First-principles data

G0W0@ωB97X-D3(BJ)//ωB97X-D3(BJ) gives gaseous SnF(OH)2 (name: fluorodihydroxotin) (remark: not checked against measurements) an ionization energy of occupied level 7, counted from the highest, degenerate levels grouped of 14.4 eV, an ionization energy of occupied level 8, counted from the highest, degenerate levels grouped of 15.8 eV, an ionization energy of occupied level 9, counted from the highest, degenerate levels grouped of 16.2 eV, an ionization energy of occupied level 10, counted from the highest, degenerate levels grouped of 16.4 eV, an ionization energy of occupied level 11, counted from the highest, degenerate levels grouped of 18.3 eV and an ionization energy of occupied level 12, counted from the highest, degenerate levels grouped of 30.6 eV.